{"compound": "hydroxylated α-cristobalite SiO2(101) (single silanols, 4.9 OH/nm²)", "system": "reaction Si-O-H* + SiH3(NiPr2) → Si-O-SiH3* + HNiPr2 (next cycle's ligand exchange; following O-H* + SiCl4 → O-SiCl3* + HCl and then O-SiCl3* + H2O → O-SiCl2(OH)* + HCl and then O-SiCl2(OH)* + H2O → O-SiCl(OH)2* + HCl and then O-SiCl(OH)2* + H2O → O-Si(OH)3* + HCl; the grafted Si is bonded to one O of the surface), periodic cell with a 1.63 nm² cross section", "method": "HSE06-D3(BJ)//r2SCAN+rVV10", "remark": "not checked against measurements", "ΔE_ads of the pre-reaction complex (negative when bound) [eV]": -0.89, "final-state energy with the by-product desorbed, referenced to the isolated reactants [eV]": -0.63, "overall reaction energy at the most favourable site found (isolated reactants → isolated products) [eV]": -0.80}